formula  space group  system  theory  remark  result
I2 stacking fault on (0001) in a random wurtzite Ga0.833Sc0.167N alloy  -  solute atoms not allowed to segregate  HSE06 on r2SCAN geometries  the same calculation in r2SCAN missed its lab check  SFE 159 mJ/m²
NiAl  No. 221  antiphase domain boundary on (110), 1/2[1-11] translation, with the structure then moved off ideal parallel to the fault plane  LDA on r2SCAN geometries  the same calculation in r2SCAN missed its lab check  fault energy per unit area 544 mJ/m²
Hf  No. 194  I_1 stacking fault on (0001), biaxially stretched by 2% in the plane  DFT-r2SCAN  not checked against measurements  fault energy per unit area 214 mJ/m²
I2 stacking fault on (0001) in a random wurtzite Al0.917Sc0.083N alloy  -  solute atoms not allowed to segregate  DFT-r2SCAN  this method missed its lab check  SFE 271 mJ/m²